DFT-PBEsol predicts that N-doped monoclinic ZrO₂ (P21/c) with N on 3.12% of anion sites and charge-compensating vacancies on 1.56% of O sites (coherent with the polar phase's (111) plane at -2% biaxial strain, in its own energetically preferred orientation, Zr₃₂O₆₁N₂ simulation cell) (remark: not checked against measurements; the monoclinic phase is strongly distorted) has an energy relative to the polar orthorhombic Pca2_1 film of 1.6 meV per formula unit.

DFT (LDA) gives Ba-doped, O-deficient tetragonal Hf₀.₅Zr₀.₅O₂ (P42/nmc) with Ba on 6.25% of cation sites and compensating vacancies on 3.12% of O sites (+2% biaxial strain relative to the polar phase's (001) plane, lowest-energy orientation for this phase, one Hf₁₅Zr₁₅Ba₂O₆₂ SQS cell) (remark: the same calculation in r2SCAN+rVV10 missed its lab check; the tetragonal cell is distorted, and is tetragonal only on average) an energy relative to the polar orthorhombic Pca2_1 film of -1.3 meV per formula unit.